DFT results

According to r²SCAN+U, orthorhombic Li$_{2}$CoFeO$_{4}$ (Imma) has a VB1–VB2 splitting in the spin channel of the VBM of 0.00 eV. According to r²SCAN, Ba5TaN4F2 (Amm2) has a VB1–VB2 splitting in the spin channel of the VBM of 1.44 eV. At the r²SCAN+U+rVV10 level, Cs2NiI4 (P4/mmm) shows a VB1–VB2 splitting in the spin channel of the VBM of 0.09 eV. According to r²SCAN+U, monoclinic Ba$_{2}$CoSbO$_{6}$ (C2/m) has a VB1–VB2 splitting in the spin channel of the VBM of 0.00 eV. At the r²SCAN level, triclinic Ag$_{2}$NiGeS$_{4}$ (P1) shows a VB1–VB2 splitting in the spin channel of the VBM of 0.28 eV. At the r²SCAN level, KCu2(SO4)2(OH)2 (C2/m) shows a VB1–VB2 splitting in the spin channel of the VBM of 0.41 eV and an energy separation between the spin-up and spin-down valence-band maxima of 0.12 eV. At the r²SCAN level, RuRb2F8 (C2/m, monoclinic) shows a VB1–VB2 splitting in the spin channel of the VBM of 0.00 eV and an energy separation between the spin-up and spin-down valence-band maxima of 0.17 eV. According to r²SCAN+U+rVV10, monoclinic Rb$_{2}$NaCrI$_{6}$ (C2/m) has a VB1–VB2 splitting in the spin channel of the VBM of 0.00 eV. At the r²SCAN+U level, triclinic MgVO$_{3}$ (P-1) shows a VB1–VB2 splitting in the spin channel of the VBM of 0.00 eV. At the r²SCAN+U level, triclinic RbNa$_{2}$CrF$_{8}$ (P-1) shows a VB1–VB2 splitting in the spin channel of the VBM of 0.00 eV. According to r²SCAN+U, Mn2PaNbO8 (P1) has a VB1–VB2 splitting in the spin channel of the VBM of 0.01 eV. According to r²SCAN, Sr2AgF6 (P-1) has a VB1–VB2 splitting in the spin channel of the VBM of 0.09 eV.